At the RPBE level, Ni(111) with adsorbed NH2 and no other surface species or termination layer (not dissociated, surface concentration 1.20E14 cm-2) shows a closest bonding distance of adsorbate N to surface Ni of 1.95 angstrom.